Calculated properties

- near-interfacial O_i defect in an a-HfO2/a-In2O3 stack, depth 0.0 Å in a-HfO2 from interface 1, q = +2: 1 Hf and 2 O neighbours, q = -2: 2 Hf and 1 In neighbours: HISS (remark: one site in one model; the same calculation in HSE06 missed its lab check) transition level above valence band of amorphous In2O3 (+1/0) 1.43 eV, transition level above valence band of amorphous In2O3 (0/-2) 2.37 eV